Pt₂RuSc₃, slab model of the (10-10) surface, about 12 Å thick ({211} on the underlying cubic axes), with Cu for the outermost Pt by rVV10 (remark: doubtful) -> N(E) within ~0.2 eV of EF 0.552 states/eV per atom
MoZr₂Ge₂ (space group P4/mbm) by vdW-DF3-opt2 -> N(E) within ~0.2 eV of EF 0.346 states/eV per atom
PdCo₅Fe (space group R3m) by r2SCAN -> N(E) within ~0.2 eV of EF 0.863 states/eV per atom, near-EF spin polarization -69.15 %, maximum spin magnetic moment on a single atom 2.760 μ_B
BaIn2Ga (space group Amm2), (010) surface, 12.6 Å film by HSE06 -> N(E) within ~0.2 eV of EF 0.369 states/eV per atom
ZnNb₄Si (space group P4/mcc), (101)-oriented surface, 3.9 Å film by r2SCAN+SOC -> N(E) within ~0.2 eV of EF 0.677 states/eV per atom
VYGe (space group P4/nmm), (100)-oriented surface, 5.8 Å film by r2SCAN (remark: doubtful) -> N(E) within ~0.2 eV of EF 0.554 states/eV per atom, near-EF spin polarization -13.62 %, maximum spin magnetic moment on a single atom 1.879 μ_B
ZnLaAs₂ (space group P4/nmm) by GAM (remark: doubtful) -> N(E) within ~0.2 eV of EF 0.492 states/eV per atom
Rh₃MgCa₂ (space group P6₃/mmc), (10-10)-oriented surface, 14.2 Å film by r2SCAN+rVV10 -> N(E) within ~0.2 eV of EF 0.769 states/eV per atom